[r2SCAN+rVV10] amorphous-phase Ta₃N₅, reaction Ta-N + HBr → Ta-Br + H-N of one molecule with one Ta-N bond, at one 2.12 Å bond picked as typical, with the attacked Ta bonded to 6 N, and the leaving N to 4 Ta at angles of 88°, 99° and 171° to the bond, before the molecule comes (remark: a learned potential made the glass): attacked-Ta Bader charge = 2.62 e, AIM charge on the departing nitrogen atom = -1.54 e